With LAK, we obtain for Ta4PdCo2Se12 (C2/m, No. 12) (structure optimized with r2SCAN, axes chosen so that c > a > b) (remark: without dispersion, so weakly bound layers or chains may lie too far apart; its Fermi surface is small, so slight doping could change this greatly) an average carrier speed at the Fermi level of 4.96 ×10⁵ m/s.
With HSE06, we obtain for CaCu9Cd2 (P4/mbm) (r2SCAN structure) an average carrier speed at the Fermi level of 9.08 ×10⁵ m/s.